First-principles data

1. hexagonal ZrPt$_3$: HSE computed bandgap 0.00 eV
2. Sc$_3$Rh intermetallic in Pnma, no. 62: r2SCAN+D3(BJ) computed bandgap 0.00 eV [measured: Sc3Rh (phase not stated): band gap 0 eV (a metal, no gap)]
3. LaCN$_2$F in P2$_1$/m, no. 11, (110) facet, 12.6-Å-thick slab: r2SCAN+rVV10 (remark: doubtful: the cell isn't fully relaxed) computed bandgap 3.27 eV
4. platinum oxide (Pt$_3$O$_4$) in Pm$\bar{3}$n, no. 223, (111) facet, 6.4-Å-thick slab: GGA-PBEsol computed bandgap 0.00 eV
5. hafnium iridium boride (Hf$_2$Ir$_6$B) in Fm$\bar{3}$m, no. 225: WC computed bandgap 0.00 eV
6. scandium selenide (ScSe$_5$) in Cmcm, no. 63, 2D form, 1 monolayer: HSE06+D3(BJ) computed bandgap 0.00 eV
7. Zr$_2$VS$_4$Te$_2$ in Cm, no. 8: HSE06+D3(BJ) computed bandgap 0.00 eV
8. ZrCuSi in Pnma: r²SCAN computed bandgap 0.00 eV
9. TiPdIn intermetallic in P$\bar{6}$2m, no. 189, (10$\bar{1}$0) facet, 11.0-Å-thick slab: GGA-PBEsol computed bandgap 0.00 eV
10. CaScSe2 in R-3m, (10-10) surface, 6.8 Å film: SOGGA computed bandgap 0.00 eV
11. gallium phosphide (GaP) in P4$_2$/mnm, no. 136, (001) facet, 7.7-Å-thick slab: HSE computed bandgap 2.23 eV [measured: bulk GaP (phase not stated): band gap 2.2 eV (indirect, at 0 or 4 K)]
12. cadmium mercury arsenide (Cd$_3$HgAs$_8$) in C222, no. 21: r2SCAN+D4 computed bandgap 0.22 eV
13. YAl intermetallic, film, in (001) orientation,, about 11 Å thick, with silicon in place of the outermost aluminum: LDA computed bandgap 0.00 eV
14. Ta3Nb2Ge in Cmmm: OFR2 computed bandgap 0.00 eV
15. scandium rhodium copper silicide (ScRhCuSi$_2$) in I$\bar{4}$m2, no. 119, (100) facet, 3.8-Å-thick slab: HISS computed bandgap 0.00 eV
16. HfZr$_7$C$_4$N in R3m, no. 160: HISS computed bandgap 0.00 eV